With optB88-vdW, we obtain for Sn2Ge5Pb (R3m) a volume of 29.7 Å³ per atom. Calculations on Sc3HF2Br3I3 (Cm) with HSE06+D3(BJ) yield a bulk modulus of 37 GPa. Calculations on Cd3MgSSe3 (R3m, rhombohedral) with r2SCAN+rVV10 (remark: doubtful: it includes the strain energy of another functional's geometry) yield a formation energy of -0.92 eV per atom. With r2SCAN+D3(BJ)-ATM, we obtain for SrLaAg2Ga2 (P-3m1) (+2.4% uniaxial strain along [11-20]) a volume of 24.8 Å³ per atom. With DFT (PBEsol), we obtain for NbTl2RbSe4 (I-42m, tetragonal) (P = 3 GPa) a lowest optical phonon at the zone centre (negative if imaginary) of 21.62 cm⁻¹. Calculations on MgSiO3 (R32, rhombohedral) with DFT (r2SCAN) yield a formation energy of -2.85 eV per atom. Experimentally, MgSiO3 (enstatite, Pbca) has a formation enthalpy of -1548.9 kJ/mol, or -3.2107 eV/atom (298 K). With LAK, we obtain for LaPdSi (P63/mmc) a formation energy of -0.89 eV per atom. With DFT (PBEsol), we obtain for Al5PN2Sb2 (Imm2) a volume of 18.1 Å³ per atom.